First-principles data

Compound  Symmetry  Method  Remark  Formation energy [eV per atom]
barium platinate  Cmcm  DFT-PBEsol  -  -1.55
ordered Zr<sub>0.75</sub>Ti<sub>0.25</sub>Si  Pm  DFT (LDA)  -  -0.98
Au-Cu-Sn compound Au<sub>2</sub>Cu<sub>2</sub>Sn  I4mm  DFT-HSE06  -  -0.03
Ga<sub>2</sub>S<sub>2</sub>Se  I4<sub>1</sub>md  vdW-DF3-opt2  -  -0.69
Sn<sub>3</sub>PbGe<sub>4</sub>Si<sub>4</sub>  P1  DFT-r2SCAN  -  0.12
ordered Mg<sub>0.75</sub>Zn<sub>0.25</sub>S  Cmmm  PET-OMat-S (machine-learned potential)  -  -1.19
Zr-Ga-In compound ZrGa<sub>2</sub>In  P4/mmm  DFT-PBEsol  -  -0.40
Hg2SSe  P-4m2  PET-MAD-S 1.6 (machine-learned potential)  -  -0.24
Cd2Pb2SeS3  C2  DFT-r2SCAN  -  -0.68
Sr<sub>2</sub>Ca<sub>4</sub>TeS<sub>5</sub>  C2  rev-vdW-DF2  doubtful: it includes the strain energy of another functional's geometry  -2.23
Nb3Mo4  R-3m  PET-OMAD-S (machine-learned potential)  -  -0.12
Ba<sub>3</sub>STe<sub>2</sub>  P-3m1  optB88-vdW  -  -2.17
barium magnesium telluride BaMgTe<sub>2</sub>  R-3m  DFT (LDA)  doubtful: it includes the strain energy of another functional's geometry  -1.23
ordered Mg<sub>0.375</sub>Cd<sub>0.125</sub>Zn<sub>0.5</sub>Te  P3m1  PET-OMAD-S (machine-learned potential)  -  -0.54
W-Cu compound W<sub>3</sub>Cu  Pm-3n  DFT-r2SCAN  -  0.31
magnesium cadmium zinc selenide Mg<sub>2</sub>CdZn<sub>3</sub>Se<sub>6</sub>  P3m1  DFT-r2SCAN  -  -1.02
NaK2F3  I4/mmm  DFT-PBEsol  -  -2.67
ScGe<sub>2</sub>SbSe<sub>5</sub>  Cm  DFT-r2SCAN  -  -0.66
Al4AsP3  P3m1  DFT-PBEsol  -  -0.53
lead niobium oxide Pb<sub>3</sub>Nb<sub>2</sub>O<sub>8</sub>  R-3m  DFT-HSE06  -  -1.93
ordered In<sub>0.2</sub>Ga<sub>0.8</sub>P<sub>0.8</sub>Sb<sub>0.2</sub>  R3m  DFT (LDA)  -  -0.25
Sn<sub>2</sub>Bi<sub>2</sub>STe<sub>4</sub>  R3m  r²SCAN+rVV10  -  -0.28
yttrium indium carbide Y<sub>2</sub>InC  R-3m  DFT-r2SCAN  -  -0.58
YHTeSe  Pm  vdW-DF-cx  -  -1.02
Co-Al compound Co<sub>2</sub>Al<sub>3</sub>  P-3m1  DFT-PBEsol  -  -0.45
lead magnesium tin sulfide Pb<sub>3</sub>MgSnS<sub>5</sub>  R3m  DFT (LDA)  doubtful: it includes the strain energy of another functional's geometry  -0.74
ordered Sc<sub>3</sub>ZnAl<sub>1.5</sub>In<sub>0.5</sub>  I4mm  DFT-r2SCAN  -  -0.48
rubidium mercury bismuth bromide RbHgBiBr<sub>6</sub>  P312  PBEsol+D3(BJ)  doubtful: it includes the strain energy of another functional's geometry  -1.09
SnSiP2  I-42d  vdW-DF2  -  0.04
Nb-Cr-Ru compound Nb<sub>3</sub>CrRu<sub>4</sub>  Im-3m  AM05  -  -0.10
Ru-Cu compound RuCu<sub>3</sub>  I4/mmm  DFT-PBEsol  -  0.30
Ti-Ni compound TiNi<sub>5</sub>  Cmmm  DFT-r2SCAN  -  -0.26